Q: What does optB88-vdW on rev-vdW-DF2 geometries give for an ordered monolayer of the phosphonic acid C11H26NO3P (R-PO(OH)2 → RPO3H* + ½ H2, R = 11-aminoundecyl) on pristine (111) facet of Au (grafting density 4.58 molecules/nm², 1 per simulation cell) (remark: not checked against measurements; noisy by about 0.05 eV; without the herringbone reconstruction)?
A: The substrate work function before coating is 5.46 eV.

Task: estimate the optB88-vdW on rev-vdW-DF2 geometries result for an ordered monolayer of the phosphonic acid C12H27O3P (R-PO(OH)2 → RPO3H* + ½ H2, R = dodecyl) on pristine (111) facet of Al (grafting density 3.63 molecules/nm², 1 per simulation cell) (remark: not checked against measurements; noisy by about 0.05 eV).
Answer: substrate work function before coating 4.23 eV

Task: estimate the BEEF-vdW on rev-vdW-DF2 geometries result for an ordered monolayer of the phosphonic acid C8H19O3P (R-PO(OH)2 → RPO3H* + ½ H2, R = octyl) on bare W2N(001) crystallizing in the tetragonal β-Mo2N type (grafting density 3.64 molecules/nm², 2 per simulation cell) (remark: not checked against measurements).
Answer: substrate work function before coating 4.18 eV

Q: What does optB88-vdW on rev-vdW-DF2 geometries give for an ordered monolayer of the carboxylic acid C8H8O2 (R-COOH → RCOO* + ½ H2, R = benzyl) on bare Cu(111) (5.21 molecules per nm², 2 per cell) (remark: not checked against measurements; noisy by about 0.05 eV)?
A: The substrate work function before coating is 5.09 eV.

Task: estimate the r²SCAN+rVV10 on rev-vdW-DF2 geometries result for an ordered monolayer of the phosphonic acid C6H7O3P (R-PO(OH)2 → RPO3H* + H*, R = phenyl, H* on a surface anion) on clean (110) facet of RuO2 (grafting density 3.4 molecules/nm², 2 per simulation cell) (remark: not checked against measurements; r2SCAN+rVV10's magnetism here may be an artefact).
Answer: substrate work function before coating 5.62 eV

Q: What does optB88-vdW on rev-vdW-DF2 geometries give for an ordered monolayer of the carboxylic acid C7H5F9O2 (R-COOH → RCOO* + ½ H2, R = 1H,1H,2H,2H-perfluorohexyl) on pristine (111) facet of Rh (grafting density 3.22 molecules/nm², 2 per simulation cell) (remark: not checked against measurements; noisy by about 0.05 eV)?
A: The substrate work function before coating is 5.47 eV.

Task: estimate the optB88-vdW on rev-vdW-DF2 geometries result for an ordered monolayer of the alcohol C10H5F17O (R-OH → RO* + ½ H2, R = 1H,1H,2H,2H-perfluorodecyl) on pristine (111) facet of Ag (grafting density 2.32 molecules/nm², 1 per simulation cell) (remark: not checked against measurements; noisy by about 0.05 eV).
Answer: substrate work function before coating 4.78 eV